Calculated properties

[r²SCAN+U] triclinic MnCoLi2O4 in P1: largest atomic moment = 2.70 μB, magnetisation = 0.51 T, lead of parallel spins over the best other order = -4.6 meV per magnetic atom
[r²SCAN+rVV10] monoclinic CoAgBa2S4 in P21/m: largest atomic moment = 2.13 μB, magnetisation = 0.00 T, size of the spin polarisation at Fermi level = 0.0 %, lead of parallel spins over the best other order = -22 meV per magnetic atom
[DFT-r2SCAN] monoclinic RbTiS2O8 in C2/m: largest atomic moment = 0.72 μB, magnetisation = 0.06 T, lead of parallel spins over the best other order = 2 meV per magnetic atom
[r²SCAN+U] triclinic V9Mn2K2O17 in P1 (remark: the magnetic order is undecided): largest atomic moment = 3.95 μB, magnetisation = 0.16 T